Crystal  System  Method  Remark  Result
otherwise H-covered Si(001)-(2×1) with SB steps (rebonded)  reaction GeCl4(g) → GeCl3* + Cl* (dissociative adsorption) at the two atoms of the upper terrace's last dimer (bare Si and bare Si), 4.73 nm² simulation cell  HSE06-D3(BJ)//r²SCAN+rVV10 with a ωB97M-V cluster correction  not checked against measurements  reactant adsorption energy (negative if bound) -0.48 eV; reaction energy with the separated reactants as the zero of energy, to the product -3.39 eV
hydroxylated (101) surface of α-cristobalite SiO$_{2}$, 4.9 OH nm⁻², all single silanols  reaction O-GeH3* + O3 → O-GeH2(OOOH)* (oxidant's insertion; following O-H* + Ge2H6 → O-GeH3* + GeH4; the grafted Ge is bonded to one O of the surface; GeH3 = germyl), 1.63 nm² simulation cell  rev-vdW-DF2//r²SCAN+rVV10  not checked against measurements  reactant adsorption energy (negative if bound) -0.29 eV; reaction energy with the separated reactants as the zero of energy, to the product -2.74 eV; reaction energy at the most stable site found, from separated reactants to product -3.00 eV
Ge(100)-(2×1) surface with one OH and one H per dimer (all OH on the same side of the dimer row)  etch step (*Ge)2(*GeH)Ge(OH) + HF(g) → (*Ge)2(*GeH)GeF + H2O(g) (HF replacing OH), reactive Ge, pre-reaction bond lengths O 1.80, Ge 2.44, Ge 2.45, Ge 2.52 Å, 1.80 Å bond broken, 1.28 nm² supercell  r²SCAN+rVV10  not checked against measurements  E$_{ads}$ of the reactant (negative if bound) -0.82 eV; ΣE(isolated products) − ΣE(isolated reactants) -0.27 eV; E(adsorbed products) − E(separated reactants) -0.87 eV; desorption energy of the gas-phase product 0.60 eV
β-Si3N4(0001) with 6.0 NH2 and 6.0 NH per nm²  reaction N-H* + AlBr3 → N-AlBr2* + HBr (first ligand exchange), 1.50 nm² cell  RPBE//r²SCAN+rVV10  not checked against measurements  E$_{ads}$ before reaction (negative = bound) -1.18 eV; final-state energy with the by-product desorbed, referenced to the isolated reactants 0.22 eV; overall reaction energy at the most favourable site found (isolated reactants → isolated products) 0.14 eV; ΔE$_{rxn}$ from separated reactants to products still adsorbed on the surface 0.17 eV; desorption energy of the gas-phase product 0.04 eV